Calculated properties

O at an asymmetric GB (Σ75, misorientation angle 52.2°, planes (3 -4 0)/(2 -11 10)) in W (bcc), lowest-energy decoration found, 2.66 solute atoms per nm² by r2SCAN (remark: the solute changed the boundary's structure; a lower structure may exist) -> minimum O-W distance 2.02 angstrom, ⟨q_Bader⟩ of solute O -1.23 e, mean Voronoi cell volume of solute O 11.7 Å³